- InP (P6_3/mmc), (10-10) facet, 13.4 Å thick: GGA-PBE density of states within about 0.2 eV of the Fermi level 0.473 states/eV per atom